First-principles data

## diamond cubic silicon, defect pair of aluminum at a substitutional site and nitrogen at a substitutional site (AlSi–NSi)
HSE06 results
transition level above valence band (0/-1): 1.07 eV
transition level below conduction band (0/-1): 0.07 eV